Au-Ag-In-Sn compound Au4AgIn2Sn (Pmm2), -2.25% uniaxial deformation along [100], cell otherwise fixed; GGA-PBEsol; mean density of states in a window of roughly ±0.2 eV centred on EF 0.319 states/eV per atom; strain energy 3.225 meV atom⁻¹; σ_uniaxial (tensile > 0) -2.327 GPa
MgF2 (Imma); PET-OMat-S+D3(BJ) (machine-learned potential); E − E(Pa-3) 120.6 meV atom⁻¹
ordered Au2S0.5Se0.5 (Amm2); LDA (remark: doubtful: the gap is so narrow that the bands may be crossed or inverted); calculated minimum direct energy gap 0.048 eV
gallium aluminum antimonide (Ga2AlSb3) (Pm), +1% [001] uniaxial strain; r²SCAN; d_max from Sb to its first coordination shell 2.687 Å; mean lateral strain ε_lat -0.182 %
Tm-Mn-Al compound Tm4Mn3Al16 (P4/mmm); GGA-PBE; V/N 17.9 Å³ per atom
ordered W0.875Mo0.125 (P-4m2), -0.8% [001] uniaxial strain; PET-OMAD-S (machine-learned potential); V/N 15.8 Å³ per atom
vanadium chloride (VCl2) (C2/m); PBE+rVV10L; net magnetization 0.00 Bohr magnetons per atom
lithium aluminum sulfide (LiAlS2) (P3m1); LDA; minimum optical phonon frequency ω_min at the Γ point (imaginary modes negative) 78.24 cm-1